Simulation summary

At the r2SCAN meta-GGA level, KSrBiO₃ (potassium strontium bismuth oxide) (space group P3̄) shows a highest zone-centre line's slope with pressure of 4.10 cm⁻¹ per GPa, a highest zone-centre line's Grüneisen parameter of 0.29, a highest Raman-active line's slope with pressure of 4.10 cm⁻¹ per GPa, a least Grüneisen parameter of a zone-centre line above 50 cm⁻¹ of -0.02, a bulk modulus under hydrostatic pressure of 46 GPa and a highest vibration at Γ, without the longitudinal shift of 655 cm⁻¹.